First-principles data

lanthanum yttrium gallium oxide (LaYGa2O6) in I-42m, no. 121
functional: DFT-PBEsol
remark: doubtful
hole mass (harmonic mean over directions): 0.938 m_e

Ti2CN in R-3m, +0.75% biaxial strain in the (0001) plane
functional: DFT (LDA)
volume: 9.5 Å³ per atom

potassium scandium zirconium oxide (KScZr2O6) in Pmm2, no. 25
functional: MACE-MPA-0 (machine-learned potential)
lowest optical phonon at the zone centre (negative if imaginary): -166.2 cm⁻¹

Ti2SiGe in Pmmm, +2.4% biaxial strain in the (100) plane
functional: DFT-PBE
density of states within about 0.2 eV of the Fermi level: 0.664 states/eV per atom
energy relative to the unstrained cell: 9.598 meV/atom
mean in-plane stress, positive in tension: 3.918 GPa

AsO8SbTa2 in P1, no. 1
functional: DFT (LDA)
volume: 12.4 Å³ per atom

ordered W0.5Mo0.5Se0.25Te1.75 in Pm, no. 6, [010], [001] shear strain component = +2.25%
functional: rVV10
computed band gap: 0.00 eV

ordered InAs0.25Sb0.75 in P-4m2, no. 115, at 1 GPa
functional: PET-OMAD-S (machine-learned potential)
remark: without LO-TO splitting
highest zone-center phonon: 200 cm⁻¹

hafnium molybdenum nitride (HfMoN2) in P-3m1, no. 164, (0001) plane strained biaxially by -4.5%
functional: DFT-PBE
volume: 10.3 Å³ per atom